First-principles data

Calculations on ordered GaAs<sub>0.4</sub>Sb<sub>0.6</sub> [#160] (+2% biaxial strain in the (0001) plane, other dimensions held) with SevenNet-l3i5+D3(BJ) (machine-learned potential) yield a ΔE vs. the undeformed cell of 7.874 meV per atom and an average of the two in-plane principal stresses (tension taken as positive) of 2.274 GPa.